tetragonal HfNbCu2Si4 [P4mm]
functional: r2SCAN meta-GGA
states at Fermi level with spin-orbit coupling: 0.17 per eV per atom
cohesive energy with spin-orbit coupling: 5.31 eV/atom

rhombohedral Ti2Zn2C [R-3m]
functional: r2SCAN meta-GGA
interband ε2 (3 eV): 17
interband ε2 (5 eV): 7.4

cubic Nb6MoRu [Pm-3]
functional: r2SCAN meta-GGA
permittivity at 633 nm (ε1): -4.7
permittivity at 633 nm (ε2): 41

monoclinic ScZrAu2 [Pm]
functional: r2SCAN meta-GGA
electrons per atom (filled shells, Sc 3d): 1.8
band centre from the Fermi level (filled shells, Sc 3d): -2.34 eV
electrons per atom (filled shells, Zr 4d): 3.1
band centre from the Fermi level (filled shells, Zr 4d): -2.40 eV
electrons per atom (filled shells, Au 5d): 9.5
band centre from the Fermi level (filled shells, Au 5d): -5.51 eV

C9H5ClN2OS [P-1]
functional: r²SCAN+rVV10
energy above hull: 361 meV/atom
cohesive energy: 5.16 eV/atom
density: 1.67 g/cm³

tetragonal NiCu6Ga [I4/mmm]
functional: r2SCAN meta-GGA
width of hyperbolic range: 0.00 eV
mean interband ε2 from 800 to 2500 nm: 27

Y8InS4 [I4/m]
functional: r²SCAN+rVV10
interband ε2 (0.5 eV): 45
interband ε2 (0.75 eV): 46
interband ε2 (1 eV): 31
interband ε2 (1.25 eV): 20
interband ε2 (1.5 eV): 16
interband ε2 (2 eV): 11

hexagonal LaAlGe [P63/mmc]
functional: r2SCAN meta-GGA
wavelength (dip in reflectance): 510 nm
reflectance (dip in reflectance): 39 %

monoclinic C11H21NO4 [P21]
functional: r²SCAN+rVV10 shifted to the HSE06 gap
refractive index at 589 nm (at 9° from a): 1.58
refractive index at 589 nm (along b): 1.61
refractive index at 589 nm (nearly perpendicular to the ab plane): 1.61

La3MgC4 [C2/m]
functional: r2SCAN meta-GGA
reflectance (450 nm): 41 %
reflectance (550 nm): 43 %
reflectance (633 nm): 43 %
reflectance (650 nm): 43 %

orthorhombic Mg(NH3)2Br2 [Pnma]
functional: r²SCAN+rVV10
field gradient Vzz (Mg): -3.72 ×10²¹ V/m²
field gradient's asymmetry (Mg): 0.04
quadrupole coupling size (Mg): 17.9 MHz
highest NQR line (Mg): 5.37 MHz
field gradient Vzz (Br): -8.79 ×10²¹ V/m²
field gradient's asymmetry (Br): 0.20

rhombohedral CaZrO3 [R3c]
functional: r2SCAN meta-GGA
electron mass (in the ab plane): 3.4 m_e
electron mass (along c): 1.3 m_e